{"compound": "GaFe3O6", "space_group": "R3", "method": "SCAN", "remark": "doubtful: it includes the strain energy of another functional's geometry", "alloy formation enthalpy from the R-3c parent compounds Fe2O3 and Ga2O3 [meV per atom]": -78.00}
{"compound": "polar corundum GaFeO3", "method": "SCAN", "remark": "not the ground state; doubtful: it includes the strain energy of another functional's geometry", "alloy formation enthalpy from the R-3c parent compounds Fe2O3 and Ga2O3 [meV per atom]": -129.7}